First-principles data

Crystal	System	Theory	Remark	Result
8-formula-unit BaZrO<sub>3</sub> perovskite supercell with 1 Si substituted for Zr	stress-free, space group P1, pseudocubic axes a ≤ b ≤ c	LDA	not checked against measurements	length of lattice vector a 4.099 Å; b-axis lattice constant 4.099 Å; c lattice parameter 4.099 Å; formula-unit volume 68.87 Å³; average cation–anion–cation bond angle between linked octahedra 172.0 °; maximum angular distortion of the unit cell from 90° 0.1 °
zinc blende ZnO co-doped with 25% Li and 25% B on the cation sites	σ = 0, single SQS configuration, Zn<sub>24</sub>Li<sub>12</sub>B<sub>12</sub>O<sub>48</sub>	r2SCAN	not checked against measurements	unit-cell dimension a 4.315 Å